First-principles data

Y3Ag2 (P4/mbm) by MACE-MPA-0 (machine-learned potential) (remark: without LO-TO splitting) → top optical phonon 125 cm⁻¹
Ni2Cu3 (Immm) by EAM (force field) (remark: without LO-TO splitting) → top optical phonon 251 cm⁻¹
Ti2InN3 (P-3m1) by SevenNet-0 (machine-learned potential) (remark: without LO-TO splitting) → top optical phonon 524 cm⁻¹
trigonal NiZnSn₂ (P3̄m1) by PET-OMat-S (machine-learned potential) (remark: without LO-TO splitting) → top optical phonon 222 cm⁻¹
orthorhombic AuCuSn₂ (Pnnm) by PET-MAD-S 1.6 (machine-learned potential) (remark: without LO-TO splitting) → top optical phonon 213 cm⁻¹
rhombohedral BiSbSeTe₂ (R3m) by PET-MAD-S 1.6+D3(BJ) (machine-learned potential) (remark: without LO-TO splitting) → top optical phonon 182 cm⁻¹
trigonal TaNbC (P3m1) by PET-OMAD-S (machine-learned potential) (remark: without LO-TO splitting) → top optical phonon 647 cm⁻¹
TiSiO4 (Cmmm) by DFT (LDA) (remark: without LO-TO splitting) → top optical phonon 872 cm⁻¹